Crystal; Symmetry; Case; Theory; Result
Bi2GeS4; R-3m; (0001) surface; band alignment in G0W0 (on r2SCAN's bands); "IP (G0W0) 6.58 eV; EA (G0W0, most stable surface) 5.36 eV"
Cr3Ge2O7Cl3; R3m, No. 160; -; r2SCAN+U+rVV10; E_f -1.84 eV/atom
Co2CuTe; P4mm, No. 99; -; r²SCAN; average volume per atom 17.0 Å^3/atom
dilithium tetrachlorocuprate(II) (Li2CuCl4); Imma, No. 74; -; r2SCAN+rVV10; "ρ_calc 2.75 g cm⁻³; E_hull (compound itself excluded from the hull) 86 meV/atom; crystal binding energy relative to isolated atoms 3.28 eV/atom"
CsRbSc4Hf4N10; P2/m, No. 10; -; r²SCAN; E_f -1.78 eV/atom
NiIrP6; C2/m; (001) surface; r²SCAN; surface energy γ 1.07 J/m²
Ag5Cl; P-3m1, No. 164; -; r²SCAN; bulk modulus B0 81 GPa
Mg2ScSbN4; P2/c, No. 13; -; r2SCAN+rVV10; net spin moment 0.00 Bohr magnetons per atom
BiTeSe4; P2/m, No. 10; -; optB86b-vdW; average volume per atom 27.5 Å^3/atom
CaMg2Zr3N6; P-3m1, No. 164; -; r²SCAN; E_f -1.65 eV/atom
CdBe4Te5; P-4m2, No. 115; -; DD-RSH-CAM with spin-orbit coupling; calculated electronic band gap 2.31 eV
Nb4O5; Cmmm, No. 65; -; r²SCAN; net spin moment 0.00 Bohr magnetons per atom
Li6MgTe4; R-3m, No. 166; -; r2SCAN+rVV10; "shear modulus 19 GPa; Young's modulus 48 GPa"
Mg2VB4; R-3m; -; r²SCAN; "maximum local moment m_max 0.84 Bohr magnetons; μ0M 0.00 T; absolute DOS spin polarization at EF 0.00 %; FM stabilisation energy against the most favourable competing order -53 meV per magnetic atom"
LiNiCuSn; F-43m, No. 216; -; r2SCAN+rVV10; "ρ_calc 7.56 g cm⁻³; E_hull (compound itself excluded from the hull) 72 meV/atom; crystal binding energy relative to isolated atoms 3.71 eV/atom; N(EF) 0.38 per eV per atom"
Zn2Sc2O5(11-20) surface; R3m, No. 160; -; r²SCAN; "electron affinity (semilocal DFT) 2.31 eV; semilocal IP 5.35 eV"